Simulation summary

- monoclinic AuCa2CuGa (space group Cm, No. 8): DFT (LDA) (remark: doubtful: it includes the strain energy of another functional's geometry) mixing enthalpy with respect to Immm Ca2Cu2Ga and Immm Ca2Au2Ga -21.40 meV atom⁻¹